| crystal | symmetry | system | method | remark | result | measured |
|---|---|---|---|---|---|---|
| A15 V3Ge | Pm-3n | Sn substituting for Ge, 1 in 8 | BEEF-vdW | - | density of electronic states g(E) within roughly 0.4 eV on either side of the Fermi level 1.290 states/eV per atom | - |
| trigonal SrFeRuO6 | No. 149 | - | r2SCAN | doubtful: the gap is so narrow that the bands may be inverted | hole effective mass (harmonic mean over directions) 3.368 mₑ | - |
| tetragonal Au2Cu3 | No. 83 | Pt-for-Au substitution, site fraction 1/12 | r2SCAN | - | density of electronic states g(E) within roughly 0.4 eV on either side of the Fermi level 0.264 states/eV per atom | - |
| orthorhombic Mg2NiS4 | No. 65 | - | PBEsol | - | calculated energy gap 0.19 eV | - |
| TaW | P-1 | (001) surface, 9.1 Å film | LDA | doubtful | density of electronic states g(E) within roughly 0.2 eV on either side of the Fermi level 0.766 states/eV per atom | - |
| 2H delafossite cuprous aluminate | - | Rh-for-Cu substitution, Rh doping level: 5.56% | HISS | - | calculated energy separation between the highest filled and lowest empty states 1.826 eV | - |
| Cs2CuAuCl2Br4 | I4/mmm | (100) surface, 3.7 Å film | HSEsol | - | IP 6.30 eV | - |
| Hf5NbAl2C4 | P3m1 | neutral C interstitial, 36-atom cell, from the pure elements | rSCAN | doubtful: it includes the strain energy of another functional's geometry | ΔE_f 0.47 eV | - |
| ScZr12Al3 | P4/mmm | - | r²SCAN+rVV10 | - | density of electronic states g(E) within roughly 0.4 eV on either side of the Fermi level 0.982 states/eV per atom | - |
| MnVCo4Sn6 | Immm | - | rMS-RPBEl | - | calculated energy gap 0.00 eV | - |
| SrCaAg4 | C2 | - | PBEsol | - | density of electronic states g(E) within roughly 0.4 eV on either side of the Fermi level 0.391 states/eV per atom; formation energy referenced to the Imma phases of CaAg2 and SrAg2 5.805 meV atom⁻¹ | - |
| hexagonal CrN (chromium nitride) | No. 194 | (11-20) surface plane, 4.0 Å slab | LDA | - | density of electronic states g(E) within roughly 0.2 eV on either side of the Fermi level 0.761 states/eV per atom | - |
| orthorhombic Zr2Ta2MoC5 | No. 44 | B-for-C substitution (site 2 of 5), site fraction 1/15 | r2SCAN | - | ΔE_sub 0.10 eV | - |
| hexagonal InSn3 | No. 194 | (0001) surface plane, 5.5 Å slab | PBEsol | doubtful | density of electronic states g(E) within roughly 0.2 eV on either side of the Fermi level 0.440 states/eV per atom | - |
| cubic LiPd2 | No. 227 | neutral Pd vacancy defect, 24 atoms per supercell | WC | - | density of electronic states g(E) within roughly 0.4 eV on either side of the Fermi level 0.627 states/eV per atom | - |
| cubic Sc6Sn2N | No. 225 | (111) surface plane, 15.4 Å slab | r²SCAN+D3(BJ)-ATM | - | work function Φ 3.83 eV | - |
| HgZn4STe4 | R3m | (11-20) surface, 6.4 Å film | LDA | doubtful: it includes the strain energy of another functional's geometry | γ_surf 0.39 J m⁻² | - |
| monoclinic Zn2SnAs3 | No. 9 | (010) surface plane, 6.1 Å slab | HISS | - | density of electronic states g(E) within roughly 0.2 eV on either side of the Fermi level 0.665 states/eV per atom | - |
| tetragonal Zr8Si | No. 139 | (001) surface plane, 4.2 Å slab | PBEsol | - | γ_surf 1.62 J m⁻² | - |
| bridgmanite (magnesium metasilicate) | No. 62 | S-for-O substitution (4-fold site), site fraction 1/24 | DD-PBE0 | - | calculated widest band gap in the vicinity of the Fermi level 7.378 eV; calculated energy separation between the highest filled and lowest empty states 7.378 eV | undoped MgSiO3 (enstatite, Pbca): band gap 8.8 eV (300 K, normal-incidence specular reflectance) |
| Lu3AlO6 | R-3 | neutral Al-on-Lu antisite, 40-atom cell | HSE06 | - | calculated widest band gap in the vicinity of the Fermi level 5.893 eV; calculated energy separation between the highest filled and lowest empty states 5.893 eV | - |
| orthorhombic Sr2AuZn4Sn3 | No. 21 | Ag-for-Zn substitution (site 2 of 3), site fraction 1/12 | PBEsol | - | ΔE_sub -0.07 eV | - |
| triclinic Be4Sn4P6BiSb | No. 1 | - | PBEsol | doubtful: it relaxed to a cell whose proportions differ from the given one's by over 8% | cell volume per atom 21.5 Å^3/atom | - |
| theta-aluminum oxide | - | (001) surface plane, 10.9 Å slab | revTPSS | - | IP 6.56 eV | - |